Simulation summary

According to r²SCAN+rVV10 with HSE06 band edges, an interstitial arsenic atom (Asᵢ) in molybdenite (molybdenum disulfide) [P6₃/mmc, no. 194] (μ_i = μ_i(pure element) for every species) (remark: a lower state may be missing; not checked against measurements) has an E_form (E_F at midgap) of 4.43 eV and an energetically most favorable charge state, Fermi level halfway between VBM and CBM of -1 e.